First-principles data

We ran DFT-r2SCAN on a neutral nitrogen vacancy (next to 2 Hf and 4 Ti) in monoclinic HfTi₄MoN₆ [C2/m] (supercell size: 36 atoms, reference: pure elements) and found that its formation energy E_f is 3.2 eV.
We ran DFT-r2SCAN on a neutral magnesium vacancy (next to 10 Mg and 2 Nb) in hexagonal Mg₁₄NbBi [P6̄m2] (supercell size: 48 atoms, reference: pure elements) and found that its formation energy E_f is 1.4 eV.
When a neutral nickel vacancy in rhombohedral Ni₃Cu₃S₈ [R3̄m] (supercell size: 28 atoms, reference: pure elements) is calculated with DFT (LDA) (remark: doubtful: it includes the strain energy of another functional's geometry), the formation energy E_f is 3.1 eV.
When neutral antisite mercury on the zinc sublattice in rhombohedral ordered Hg₀.₅Zn₀.₅S [R3m] (supercell size: 28 atoms, reference: pure elements) is calculated with DFT-HSE06, the formation energy E_f is 1.4 eV.